Calculated properties

With HSE06, we obtain for polar orthorhombic HfO₂ (space group 29) with cation-site Tm at 6.25% and compensating O vacancies on 1.56% of the O sublattice (stress-free, one quasi-random Hf30Tm2O63 cell) (remark: not checked against measurements) a unit-cell parameter a of 5.256 Å, a unit-cell edge b of 5.048 Å and a unit-cell edge c of 5.088 Å.
Calculations on a neutral N atom on Si's site in H-terminated Si(001)-(2×1) under −3.0% biaxial strain (2.22 nm² cell) with r2SCAN+rVV10 yield a Hirshfeld charge of the N atom (in the ninth atomic layer) of -0.31 e and a Hirshfeld charge of the N atom (in the top atomic layer, without that site's H) of -0.33 e.
With r2SCAN molecular dynamics, we obtain for the Al recoil in AlF₃ (α-AlF3 structure, bonded to 6 F, 176-atom cell at 0 K, kicked along [0.3 0.7 -1 0.59], 9° from pointing at a bonded neighbour, on a line that passes 0.3 Å from the F atom 1.8 Å ahead, one trajectory after a recoil of 67.5 eV) a PKA displacement magnitude Δr(t = 36.02 fs) of 2.44 Å, a PKA displacement magnitude Δr(t = 53.93 fs) of 3.06 Å, a PKA displacement magnitude Δr(t = 82.53 fs) of 3.25 Å, a PKA displacement magnitude Δr(t = 120.96 fs) of 3.10 Å, a PKA displacement magnitude Δr(t = 179.78 fs) of 2.24 Å and a PKA displacement magnitude Δr(t = 271.32 fs) of 0.13 Å.
With r2SCAN+rVV10, we obtain for Nb_6 on OH-covered monoclinic HfO₂(-111) (terminal OH: 2.3 nm⁻², bridging OH: 2.3 nm⁻²) (lowest heaped or upright form) (remark: the program warned about an electronic state) a d_min(Nb-Nb) in the cluster of 2.22 Å, a d_min(O_surf) of 2.07 Å, a Σq_Bader over the cluster atoms of 1.21 e, a Σm_Hirshfeld over the cluster atoms (spin only) of 0.0 μB and an energy to detach the cluster from the support with its shape held frozen (positive if bound) of 7.03 eV.
With rev-vdW-DF2, we obtain for a single In adatom on monolayer MoSe2 (unreacted with the surface) (remark: the same calculation in r2SCAN+rVV10 missed its lab check) an E_bind vs. free atom (> 0 if bound) of 1.17 eV.
Calculations on a free-standing (-111) film of 6 cation layers cut from monoclinic (P21/c) Hf0.5Zr0.5O2 (Hf and Zr in alternate planes, bare, doped with 2 Gd for Hf and 1 O vacancy per 44 Å² cell, dopants in the outermost cation layer) with r2SCAN+rVV10 (remark: not checked against measurements) yield an average change in bond vectors upon doping, cation layer 1 counted from the surface near the dopants of 0.46 Å, an average change in bond vectors upon doping, cation layer 2 counted from the surface near the dopants of 0.08 Å, an average change in bond vectors upon doping, cation layer 3 counted from the surface near the dopants of 0.02 Å, an average change in bond vectors upon doping, cation layer 4 counted from the surface near the dopants of 0.01 Å, an average change in bond vectors upon doping, cation layer 5 counted from the surface near the dopants of 0.01 Å and an average change in bond vectors upon doping, cation layer 6 counted from the surface near the dopants of 0.00 Å.
Calculations on gaseous AlMe2(OSiH3) (name: dimethyl(siloxo)aluminium) with binary-encounter-Bethe (BEB) theory on G0W0 levels//ωB97X-D3(BJ) (remark: not checked against measurements) yield a total EI cross section (12 eV) of 0.312 Å², a total EI cross section (15 eV) of 1.92 Å², a total EI cross section (20 eV) of 5.67 Å², a total EI cross section (30 eV) of 10.8 Å², a total EI cross section (50 eV) of 14.6 Å² and a total EI cross section (70 eV) of 15.2 Å².
With PBEsol, we obtain for antipolar orthorhombic (Pbca) ZrO2 with La on 6.25% of the cation sites and compensating vacancies on 1.56% of the O sites (clamped to the polar phase's (001) plane at -3% biaxial strain, in its own lowest orientation, one quasi-random Zr30La2O63 cell) (remark: not checked against measurements) a shortest lattice parameter of the pseudocubic cell of 4.924 Å, an intermediate pseudo-cubic cell parameter of 5.126 Å and a longest pseudocubic lattice parameter of 5.326 Å.
With r2SCAN on HSE06 geometries, we obtain for La on Al's site next to Zr on Al's site in alpha-Al2O3 (space group R-3c) (charge +2, spin 1/2, about C1 symmetry, nucleus: Zr with 6 O at 2.00 to 2.10 Å, part of the defect, 5.41 Å from the atom with the most spin) (remark: the isotropic part lacks core polarization; in a test radical the isotropic part was over 25% off the all-electron value) a ⁹¹Zr anisotropic hyperfine coupling constant b (A∥ = a + 2b) of -0.05 MHz.
Calculations on the Al–Al complex (Al(Zr)–Al(Zr)) in monoclinic ZrO₂ (space group P2₁/c, monoclinic) (charge -1, spin 1/2, about C1 symmetry, nucleus: Zr with 7 O at 2.09 to 2.25 Å, 4.0 Å from the atom with the most spin) with HSE06 (remark: this charge is never the stable one; the isotropic part is numerically unsure by about 3 MHz; the isotropic part lacks core polarization) yield an isotropic hyperfine parameter a for zirconium-91 of -0.47 MHz.
With ωB97X-D3(BJ), we obtain for the product complex of the gas-phase protolysis Mo((CH3)3CN)2(N(CH3)2)2 + HI → Mo((CH3)3CN)2(N(CH3)2)I + HN(CH3)2 (singlet) a ΔS with respect to the free reactants at 298 K and 1 bar of -187.5 J/(mol K) and a sum of Hirshfeld atomic charges Σq over the fragment from reactant 1 of 0.20 e.
With rev-vdW-DF2, we obtain for RhCl(PF₃)₂* → Rh(PF₃)₂* + Cl* on Rh(111) precovered with 5.1 C₂H₅/nm² (1.57 nm² cell) (remark: this method missed its lab check on clean surfaces' barriers; the barrier may be too high, as the path starts above the reactants' lowest state; no saddle was found on the path) an energy barrier of the proposed pathway from the adsorbed reactant of 0.30 eV, a barrier along the proposed path, relative to the gas-phase reactant of -1.54 eV and a gas-referenced peak energy of the proposed pathway relative to that on the bare surface of 1.71 eV.
With harmonic transition-state theory on rev-vdW-DF2, we obtain for the dissociation of adsorbed CH₃CH(CH₃)OH into adsorbed CH₃C(CH₃)OH and H on the Ir(111) surface precovered with 1.9 MeCp ligands per nm² (1.61 nm² cell) (remark: this method missed its lab check on clean surfaces' barriers; any barrier to entering the layer is left out; may be too fast, as any rise to the separated fragments isn't counted) a log10 of the unblocked reaction probability per gas-surface encounter at 300 °C (no blocking by the layer) of -3.7.
With r2SCAN+rVV10, we obtain for the band of the rock of CH3 bonded to N (mixed with the antisymmetric N-C stretch of CH3 bonded to N; the 3rd highest in wavenumber of 3 such; 2 modes per cell) at the reacting site before the step NMe2* → MeN=CH2* + H* (earlier: NMe2 is adsorbed alone) on clean Ru(0001) (1.0 nm² cell) a contribution of the assigned motion to the band of 69 %.
Calculations on HfH(NH)* → HfH* + NH* on Hf/N-terminated HfN(100) with harmonic transition-state theory on rev-vdW-DF2 (remark: this method missed its lab check on barriers) yield a log10(k1/s⁻¹), forward step, T = 200 °C of -12.6, a log10(k1/s⁻¹), forward step, T = 300 °C of -8.2, a log10(k1/s⁻¹), forward step, T = 400 °C of -5.1 and a base-10 logarithm of the per-site reverse rate constant in s⁻¹ at 300 °C and unit coverages of 11.3.
With r²SCAN, we obtain for an O atom (bonded to 1 Ga and 2 Zn; 3.30 Å from the defect) at an O vacancy holding one H (charge +1; as H on metal; the missing O was bonded to 3 Ga and 1 Zn; nearest metals Ga at 1.8 Å, Ga at 2.0 Å, Ga at 2.4 Å, Zn at 2.6 Å and Ga at 3.6 Å) in amorphous InGaZnO_x (In/Ga/Zn molar ratio 1/4/1) (remark: not checked against measurements; a learned potential made the glass; without the cell's charged background, about 0.2 eV higher per unit of positive charge; with the core hole its sign may differ) an initial-state contribution to the O 1s binding energy shift from the average over O atoms in the defect-free film of -0.81 eV and an initial-state chemical shift of the O 1s XPS binding energy from the same atom's defect-free value of 0.03 eV.
Calculations on Zn-Zr co-doped h-BN-like AlN (16.7% Zn, 16.7% Zr of cation sites), constrained to be planar (clamped to the wurtzite phase's (0001) plane at 0% biaxial strain, one quasi-random Al32Zn8Zr8N48 cell) with r2SCAN+rVV10 yield an average QTAIM atomic charge of Al of 2.52 e, an average QTAIM atomic charge of Zn of 1.11 e, an average QTAIM atomic charge of Zr of 2.29 e and an average QTAIM atomic charge of N of -2.24 e.
With r2SCAN+rVV10, we obtain for perovskite BaZrO₃ with 1 Zr replaced by Zn and 2 Ba by La in a supercell of 8 formula units (lowest arrangement found, stress-free, space group P1) (remark: not checked against measurements) an average bond length at the Ba sites of 2.889 Å, a shortest nearest-neighbour bond length at Ba sites of 2.637 Å, an effective coordination number (ECoN) of Ba of 10.2, a largest Ba displacement magnitude u_max from ideal positions of 0.14 Å, an average bond length at the La sites of 2.643 Å and a shortest nearest-neighbour bond length at La sites of 2.457 Å.
With LDA, we obtain for an α-In₂Se₃-type AlInSe₃ monolayer ordered Se-Al-Se-In-Se upward (the polar form is the one with its fourfold metal below, in a form that is polar, but stacked as AbBaC, on the polar form's lattice) (remark: not checked against measurements) a relative energy (polar phase set to zero) of -2.39 meV per 5-atom cell.
With r²SCAN, we obtain for an O atom (bonded to 3 In and 1 Zn; 3.62 Å from the defect) at an O vacancy (charge 0; the missing O was bonded to 3 In; nearest metals In at 1.9 Å, In at 2.0 Å, In at 2.5 Å, Zn at 3.0 Å and Zn at 3.1 Å) in amorphous In-Zn oxide (In:Zn = 2:1) (remark: not checked against measurements; a learned potential made the glass; with the core hole its sign may differ) an initial-state contribution to the O 1s binding energy shift from the average over O atoms in the defect-free film of -0.23 eV and an initial-state chemical shift of the O 1s XPS binding energy from the same atom's defect-free value of 0.05 eV.
With r2SCAN+rVV10, we obtain for non-polar orthorhombic (Pbcn) ZrO2 with La on 6.25% of the cation sites and Cl on 3.12% of the anion sites (stress-free, one quasi-random Zr30La2O62Cl2 cell) a volume/cation of 36.77 Å3.
With DD-r2SCAN, we obtain for Zn on B's site in cubic BAs (space group F-43m) (in its lowest form at each charge) (remark: not checked against measurements) a minimum principal component of the elastic dipole tensor for q = 0 (positive = expansive) of 7.8 eV, a P2 (q = 0), elastic dipole tensor eigenvalue with P1 ≤ P2 ≤ P3 (positive for expansion) of 15.6 eV and a largest principal value of the elastic dipole tensor in charge state 0 (positive for lattice expansion) of 15.6 eV.
With transition-state theory with Eckart tunneling on ωB97M-V//ωB97X-D3(BJ), we obtain for the gas-phase ligand exchange CoCp2 + Al(CH3)3 → Co(CH3)Cp + Al(CH3)2Cp (remark: not checked against measurements; in ωB97M-V at 300 °C it's limited by the products' separation, so only an upper bound; needs a change of spin, so may be far slower; another path, which needs no crossing of spins, may set the rate) a log10(k/k_coll) at 100 °C, quartet path, high-pressure limit of -11.6, a log10(k/k_coll) at 200 °C, quartet path, high-pressure limit of -8.7, a log10(k/k_coll) at 300 °C, quartet path, high-pressure limit of -7.2 and a log10(k/k_coll) at 400 °C, quartet path, high-pressure limit of -6.6.
With HSE06, we obtain for the C–vacancy complex (C(O)–Vac(O)) in alpha-quartz SiO₂ (space group P3₂21, trigonal) (net spin 1 μB at charge +3 and 0 μB at charge +2, in a metastable form at charge +2) (remark: one charge is never the lowest (negative U); the pair isn't bound at some charges; an unsure charge correction; one vibration describes it poorly; such barriers missed their lab check, and real ones can be far lower) a Marcus-theory energy barrier to electron capture, initial charge +3 of 1.15 eV, a hole capture barrier Eb (classical, CCD, initial charge state q = +2) of 0.01 eV and a ΔEb for h⁺ capture (Marcus), initial charge state +2 of 0.00 eV.